Calculated properties

We ran r²SCAN on r²SCAN+rVV10 geometries on a surface W atom (bonded to 10 W, and to O and C of the adsorbate; level with the adsorbate-free surface's top heavy atom; one of 2 alike) beside intact adsorbed CoCp(CO)2 on clean W(110) (surface coverage 0.88 nm⁻²) (remark: at best metastable, as a reacted form is lower) and found that its initial-state Bader charge of W (no core hole) is 0.38 e and its final-state Bader charge of W, including the core-hole charge is -0.19 e.